First-principles data

compound & system & theory & remark & result \\
\hline
W(110) (clean surface) & reaction BuCHCH2 → C6H11* + H* (by C-H scission; BuCHCH2 = 1-hexene), simulation cell cross-section 1.13 nm² & r2SCAN+rVV10 & this method missed its lab check on barriers & activation barrier (from the adsorbed state) 0.28 eV; transition-state energy (relative to the separated reactants) -2.22 eV \\
free-standing HfO2 slab (parent phase: polar orthorhombic Pca21, orientation: (001), cation layers: 4) & polar c axis, coverage of 2 H2O per 26 Å² on each face & LDA on r2SCAN+rVV10 geometries & the same calculation in r2SCAN+rVV10 missed its lab check; includes the effect of the field from its faces' net charge; it may have no barrier to the lower form; rough, as the bare film leaves this phase; only metastable & energy change from the bare film (per H2O taken up, negative if favorable) -1.936 eV \\
Si dangling bond (backed by three O) with added F near the interface of SiO2 on Si(001) (model 4) & 3.3 Å from interface 1 on the amorphous SiO2 side & r²SCAN & one site in one model; the site was built around H, so may be tight; a lower structure may be missing; not checked against measurements & binding energy (positive if bound) relative to a free F atom (charge 0 before and after) 7.05 eV; binding energy (positive if bound) relative to a free F atom (Fermi level at the CBM of Si) 7.05 eV \\
protonolysis reaction ZrCl4(g) + HCOOH(g) → Zr(HCOO)Cl3(g) + HCl(g) & - & collision-limit rate theory on PW6B95-D3(BJ)//ωB97X-D3(BJ) & the same calculation in ωB97M-V missed its lab check on rates; no saddle was found, and the real rate may be far lower & log10 of an upper bound on the rate constant in cm³ molecule⁻¹ s⁻¹ (100 °C, high-pressure limit) -10.4; log10 of an upper bound on the rate constant in cm³ molecule⁻¹ s⁻¹ (200 °C, high-pressure limit) -10.3; log10 of an upper bound on the rate constant in cm³ molecule⁻¹ s⁻¹ (300 °C, high-pressure limit) -10.2; log10 of an upper bound on the rate constant in cm³ molecule⁻¹ s⁻¹ (400 °C, high-pressure limit) -10.1 \\